First-principles data

Q: What does DFT-r2SCAN give for a Ga atom (neighbours O at 1.85, 1.86 and 1.90 Å; H at 1.62 Å; nearest metal Ga at 2.83 Å; 1.62 Å from the defect) at an O vacancy holding one H (charge 0; as H on metal; the missing O was bonded to 2 Ga and 1 Zn; nearest metals Ga at 1.8 Å, Ga at 1.9 Å, Zn at 2.6 Å, Ga at 3.5 Å and Zn at 3.6 Å) in amorphous multicomponent oxide with In, Ga and Zn cations in a mole ratio of 1:3:2 (remark: not checked against measurements; a learned potential made the glass; this method's Ga and In couplings were 30 to 70% too small in two measured radicals; the isotropic part lacks core polarization; this form is never the stable one in HSE06)?
A: The ⁶⁹Ga isotropic hyperfine coupling constant is 878 MHz, the smallest-magnitude principal component of the ⁶⁹Ga HFC tensor is 851 MHz, the intermediate-magnitude ⁶⁹Ga A-tensor principal component is 851 MHz and the ⁶⁹Ga hyperfine principal value (largest in magnitude) is 931 MHz.